First-principles data

Compound & Space group & Case & Method & Result & experimental value \\
\hline
Rb2HgO2 & R-3m & - & DFT-r2SCAN & static dielectric constant κ 4.7 & - \\
LaNiBe4 & P-6m2 & - & r2SCAN+rVV10 & calculated band gap 0.00 eV & - \\
Zn4Ge3Mo3O16 & Pmc21 & - & DFT-r2SCAN & enthalpy of formation -1.87 eV/atom & - \\
cotunnite (lead chloride) & - & - & DFT-HSE06 & calculated band gap 4.81 eV & band gap 4.86 eV (orthorhombic, 5 K, from n=1 and n=2 excitons, assumed hydrogenic, exciton series) \\
Nb2CO7 & Amm2 & - & DFT-r2SCAN & net spin moment 0.00 Bohr magnetons per atom & - \\
MoRe2Tc3 & P-62m & - & DFT-r2SCAN & volume 14.6 Å^3/atom & - \\
Cs2SnGeBr6 & P21/m & compare: mixture & PBEsol against the same mixture & PBEsol decomposition energy ΔE_decomp (compound minus competing-phase mixture) -17 meV per atom & - \\
GaSe & P-3m1 & carriers: electrons & PBEsol, with HSE06's band energies & relative contribution of acoustic phonons to the resistivity for conduction electrons, to the nearest 5 per cent 10 %; m*_DOS (electrons, HSE06 bands) 0.15 m_0 & - \\